near-interfacial O_i defect in the SiO₂-on-4H-SiC(112̄0) structure, 1.4 Å into the 4H-SiC from interface 1, bonded to 2 Si at charge +2, bonded to 3 Si at charge -2 / HSE06 (remark: one site in one model; includes a wider rearrangement of the stack; its rebonding leaves an atom further out short of a bond; the defect moves or rebonds away from this site; this method missed its lab check) / effective correlation energy U (charge +1) 1.00 eV / effective correlation energy U (charge 0) 2.80 eV
Ga vacancy near the interface of SiO₂ on polar Al₀.₂₅Ga₀.₇₅N, interface 1 (SiO₂ against metal-polar (0001) Al₀.₂₅Ga₀.₇₅N), 5.8 Å into Al₀.₂₅Ga₀.₇₅N, bonded to 4 N / HISS (remark: one site in one model; a broken-symmetry spin state; the same calculation in HSE06 missed its lab check) / effective correlation energy U (charge 0) 0.57 eV
near-interface H interstitial in GeO₂/Ge(111), Δz = 2.9 Å into Ge from interface 1, 1 Ge bonded in the +1 state, 1 Ge in the -1 state / HISS (remark: one site in one model; its depth differs with its charge; the same calculation in HSE06 missed its lab check) / effective correlation energy U (charge 0) 0.25 eV
O_i near the a-Al₂O₃/a-In₃GaZn₂O₈ interface, 5.0 Å deep in the a-Al₂O₃ layer measured from interface 2, with bonds to 2 Al and 1 O when charged 0, and to 3 Al when charged -2 / TASK (remark: one site in one model; its depth differs with its charge; the same calculation in HSE06 missed its lab check) / effective correlation energy U (charge -1) -0.64 eV
near-interface V_Ga at SiO₂/GaN(11̄00), 0.6 Å from interface 2 on the GaN side, at a site with 3 N and 1 O nearest neighbours / HISS (remark: one site in one model; includes a wider rearrangement of the stack; the carrier is trapped on other atoms nearby; not converged with the cell's size; the same calculation in HSE06 missed its lab check) / effective correlation energy U (charge +2) -0.38 eV / effective correlation energy U (charge +1) 1.51 eV / effective correlation energy U (charge 0) 1.34 eV